DFT results

Within PBEsol on HSE06 geometries, the mean line of the regular In atoms inside the bixbyite In2O3 in a stack of amorphous Al$_2$O$_3$ on the (001) surface of bixbyite In$_2$O$_3$ (remark: one small model of the interface) is found to have an RMS deviation of per-atom initial-state In 3d shifts from their mean of 0.08 eV.